Simulation summary

[DFT-PBEsol] MnCu2Ga [Fm-3m], (110) surface plane, 4.1-Å-thick slab: density of states N(E) averaged over approximately EF ± 0.2 eV = 0.531 states/eV per atom, spin polarization ratio near the Fermi energy = -16.13 %, maximum local spin moment = 3.902 Bohr magnetons
[HSE06@PBE] plumbous chloride (PbCl2), (001)-oriented film, thickness: approx. 9 Å: calculated minimum direct band gap = 4.788 eV
[DFT-PBEsol] Co2HfSi2 [I4/mmm], Nb at the Si position (NbSi), on 1 of 10 sublattice sites: density of states N(E) averaged over approximately EF ± 0.4 eV = 0.621 states/eV per atom
[DFT-HSE06] IrRh3, (111) film, about 11 Å thick, with Co for the outermost Ir: density of states N(E) averaged over approximately EF ± 0.2 eV = 0.732 states/eV per atom, spin polarization ratio near the Fermi energy = -2.87 %, maximum local spin moment = 2.487 Bohr magnetons
[PET-OMAD-S (machine-learned potential)] In2AlP3 [C222_1], neutral In-on-Al antisite defect (InAl), 24-atom supercell, elemental reference states: defect formation energy = 0.81 eV
[DFT-HSE06] Cs3TaO4 [I-42m], (100) surface, 9.2 Å film: surface energy σ = 0.31 J m-2
[DFT-r2SCAN] Ba2HfZrO6 [Fm-3m]: unit-cell edge length a = 8.370 Å
[DFT-r2SCAN] CuAgZnSnS4 [P21]: crystal density = 4.681 g/cm^3, nearest-neighbor distance averaged over all atoms = 2.327 Å, unit-cell edge length a = 6.822 Å, lattice parameter b = 6.490 Å, lattice parameter c = 7.751 Å, ∠(a, c) of the conventional cell = 90.35 °